Calculated properties

RbInP (space group C2/m), neutral F(i), 36-atom cell, from the pure elements
functional: SevenNet-0 (machine-learned potential)
formation energy: -3.61 eV

BaVO3Cl (space group Pnma), N(O) (2-fold site), 1 in 24
functional: r2SCAN
net spin moment of the cell: 1 μB
largest spin moment on one atom: 0.532 μB

Cr3AgO8 (space group P-1), Mo substituting for Cr (6-fold site), 1 in 9
functional: r2SCAN
net spin moment of the cell: 9 μB
largest spin moment on one atom: 2.433 μB

(10-10) Cu5In surface (space group P-62m), 15.9 Å film
functional: HISS
calculated band gap: 0.00 eV

PtSbSe (space group Pmn21), (010) surface, 10.3 Å film
functional: HSEsol
density of states within about 0.2 eV of the Fermi level: 0.607 states/eV per atom

MgZnIn4O8 (space group R3m)
functional: SCAN+rVV10
remark: doubtful: it includes the strain energy of another functional's geometry
formation energy: -2.01 eV/atom

SrPd3P (space group Pm), Se(P), 1 in 6
functional: r2SCAN
substitution energy: 0.66 eV

CaCu2As2 (space group Cmme)
functional: HSE06
density of states within about 0.4 eV of the Fermi level: 0.213 states/eV per atom

LaTlSeTe (space group R3m), (11-20) surface, 6.7 Å film
functional: rSCAN
electron affinity: 3.15 eV

TiNiGe (space group P31m)
functional: HSE06
density of states within about 0.4 eV of the Fermi level: 0.391 states/eV per atom

UPtAl (space group P-62m), neutral Pt vacancy (next to 3 Al and 6 U), 27-atom cell
functional: HSE06
density of states within about 0.4 eV of the Fermi level: 0.480 states/eV per atom
spin polarisation near the Fermi level: -2.37 %
net spin moment of the cell: 17.43 μB
largest spin moment on one atom: 1.894 μB

MgSiO3 post-perovskite
functional: r²SCAN-L
calculated widest gap near the Fermi level: 5.603 eV
calculated gap between filled and empty levels: 5.603 eV
measured: MgSiO3 (enstatite, Pbca): band gap 8.8 eV (300 K, normal-incidence specular reflectance)

ScMnFe4 (space group F-43m), Ru(Fe), 1 in 16
functional: r2SCAN
lattice constant a: 6.940 Å
mean distance from the doped site to its 6 nearest neighbours: 2.495 Å
change in volume per atom: -0.511 %

Sc3Pt2Al (space group Immm)
functional: r2SCAN
lattice constant a: 3.602 Å
lattice constant b: 4.356 Å
lattice constant c: 14.47 Å
density: 8.075 g/cm³
mean distance to the nearest neighbour: 2.708 Å
shortest distance between two atoms: 2.671 Å

B2 RhGa, neutral V(Ga), 32-atom cell, Rh-rich
functional: r2SCAN
formation energy: -0.75 eV

RuGaF6 (space group R-3)
functional: r²SCAN+rVV10
largest spin moment on one atom: 0.731 μB